Simulation summary

Formula  System  Theory  Remark  Infrared intensity (per cell, summed over both in-plane directions) [km/mol]
SiO2(101) (α-cristobalite, 4.9 single silanols/nm²)  band of the bend of OH bonded to Al and Si (one mode per cell) at the reacting site after the step O-SiMe3* + AlMe2(OiPr) → O-AlMe(OiPr)* + SiMe4 (earlier: SiMe3(NMe2) binds at O-H and loses NMe2 as HNMe2), supercell cross-section 1.6 nm²  PBEsol  not checked against measurements; the product may have lower forms; rough, from few k-points  26